First-principles data

ZrRhSn (P-62c) / r²SCAN / 4d-projected local density of states at the Fermi level per eV per zirconium atom 0.59 / 4d-projected local density of states at the Fermi level per eV per rhodium atom 0.29 / 5s-projected local density of states at the Fermi level per eV per tin atom 0.021 / 5p-projected local density of states at the Fermi level per eV per tin atom 0.17
GdPt2Si2 (P4/nmm) / r²SCAN / 5d-projected local density of states at the Fermi level per eV per gadolinium atom 0.61 / 4f-projected local density of states at the Fermi level per eV per gadolinium atom 0.046 / 5d-projected local density of states at the Fermi level per eV per platinum atom 0.32 / 3p-projected local density of states at the Fermi level per eV per silicon atom 0.32
Zr6ON (R32) / r²SCAN / 4d-projected local density of states at the Fermi level per eV per zirconium atom 0.86 / 2p-projected local density of states at the Fermi level per eV per oxygen atom 0.042 / 2p-projected local density of states at the Fermi level per eV per nitrogen atom 0.084
SrRhPdGa2 (P4/nmm) / r²SCAN / 4d-projected local density of states at the Fermi level per eV per strontium atom 0.36 / 4d-projected local density of states at the Fermi level per eV per rhodium atom 0.48 / 4d-projected local density of states at the Fermi level per eV per palladium atom 0.29 / 4s-projected local density of states at the Fermi level per eV per gallium atom 0.064 / 4p-projected local density of states at the Fermi level per eV per gallium atom 0.51
NiCu4Zn (C2/m) / r²SCAN / 3d-projected local density of states at the Fermi level per eV per nickel atom 0.74 / 3d-projected local density of states at the Fermi level per eV per copper atom 0.11 / 3d-projected local density of states at the Fermi level per eV per zinc atom 0.008
Zr4Nb2Ga3N3 (C2/c) / r²SCAN / 4d-projected local density of states at the Fermi level per eV per zirconium atom 0.59 / 4d-projected local density of states at the Fermi level per eV per niobium atom 0.87 / 4s-projected local density of states at the Fermi level per eV per gallium atom 0.019 / 4p-projected local density of states at the Fermi level per eV per gallium atom 0.20 / 2p-projected local density of states at the Fermi level per eV per nitrogen atom 0.097
W2RuIr5 (Amm2) / r²SCAN / 5d-projected local density of states at the Fermi level per eV per tungsten atom 0.39 / 4d-projected local density of states at the Fermi level per eV per ruthenium atom 0.50 / 5d-projected local density of states at the Fermi level per eV per iridium atom 0.42
Mg2FeRuAs2 (C2/m) / r²SCAN / 3d-projected local density of states at the Fermi level per eV per iron atom 0.74 / 4d-projected local density of states at the Fermi level per eV per ruthenium atom 0.98 / 4s-projected local density of states at the Fermi level per eV per arsenic atom 0.031 / 4p-projected local density of states at the Fermi level per eV per arsenic atom 0.27
Sc3RuGa3Ge2 (P-62m) / r²SCAN / 3d-projected local density of states at the Fermi level per eV per scandium atom 0.44 / 4d-projected local density of states at the Fermi level per eV per ruthenium atom 0.21 / 4s-projected local density of states at the Fermi level per eV per gallium atom 0.018 / 4p-projected local density of states at the Fermi level per eV per gallium atom 0.10 / 4s-projected local density of states at the Fermi level per eV per germanium atom 0.005 / 4p-projected local density of states at the Fermi level per eV per germanium atom 0.089
LaRhGa6 (P4/mmm) / r²SCAN / 5d-projected local density of states at the Fermi level per eV per lanthanum atom 0.38 / 4f-projected local density of states at the Fermi level per eV per lanthanum atom 0.14 / 4d-projected local density of states at the Fermi level per eV per rhodium atom 0.31 / 4s-projected local density of states at the Fermi level per eV per gallium atom 0.038 / 4p-projected local density of states at the Fermi level per eV per gallium atom 0.23
TaMn3 (R-3m) / r²SCAN / 5d-projected local density of states at the Fermi level per eV per tantalum atom 0.82 / 3d-projected local density of states at the Fermi level per eV per manganese atom 0.75
Sr3Pd2P3 (Cmcm) / r²SCAN / 4d-projected local density of states at the Fermi level per eV per strontium atom 0.17 / 4d-projected local density of states at the Fermi level per eV per palladium atom 0.30 / 3p-projected local density of states at the Fermi level per eV per phosphorus atom 0.41